* VO2(B) in C2/m, (40-1) surface: r²SCAN+U WF 5.21 eV [observed: VO2 (P21/c): work function = 4.81 eV]